Simulation summary

Within DFT (r2SCAN), the (10-14) facet of TiTaC2 (R-3m, no. 166) is found to have a r2SCAN molecular adsorption energy of NH3 of -0.85 eV.